* (100) orthorhombic IrAgGe2 surface (#31), slab thickness = 5.5 Å: r²SCAN (remark: doubtful: it includes the strain energy of another functional's geometry) surface energy γ 0.90 J/m²
* BiSb3Te6 (Imm2), (100) surface, 6.5 Å film: r²SCAN surface energy γ 0.20 J/m²
* (100) orthorhombic CdHg3ZnSe5 surface (#44), slab thickness = 8.5 Å: GGA-PBEsol surface energy γ 0.25 J/m²
* ZrIr2In (I4/mmm), (100) surface, 4.3 Å film: r2SCAN+D3(BJ)-ATM surface energy γ 2.16 J/m²
* wolframite-type GaTaO4 (P2/c), (010) surface, 11.2 Å film: SevenNet-0+D3(BJ) (machine-learned potential) surface energy γ 1.51 J/m²
* (11-20) trigonal CoNi4Cu3 surface (#156), slab thickness = 6.2 Å: GGA-PBEsol surface energy γ 2.43 J/m²
* (10-10) trigonal CoAg surface (#164), slab thickness = 4.7 Å: MACE-MPA-0 (machine-learned potential) surface energy γ 1.06 J/m²
* (100) orthorhombic Mg2C3 surface (#58), slab thickness = 10.5 Å: PET-OMat-S (machine-learned potential) surface energy γ 1.25 J/m²
* (100) tetragonal MgAg2GeTe4 surface (#121), slab thickness = 12.7 Å: r²SCAN surface energy γ 0.43 J/m²
* MgZn2Se3 (I-4m2), (100) surface, 6.1 Å film: PET-OMat-S (machine-learned potential) surface energy γ 0.38 J/m²
* (110) tetragonal RhPt5 surface (#123), slab thickness = 3.9 Å: r²SCAN surface energy γ 2.15 J/m²
* (100) monoclinic Pt8PdAl2 surface (#12), slab thickness = 13.3 Å: HISS (remark: doubtful: it includes the strain energy of another functional's geometry) surface energy γ 2.12 J/m²
* (10-10) trigonal MgCd2Zn3S6 surface (#157), slab thickness = 5.9 Å: r²SCAN surface energy γ 0.46 J/m²
* (110) tetragonal ZrTi4Co surface (#123), slab thickness = 8.3 Å: GGA-PBEsol surface energy γ 1.87 J/m²
* (11-20) rhombohedral V3Ru3Ga2 surface (#160), slab thickness = 8.4 Å: r²SCAN surface energy γ 2.41 J/m²
* (0001) rhombohedral VMo4 surface (#166), slab thickness = 4.5 Å: GGA-PBEsol surface energy γ 3.40 J/m²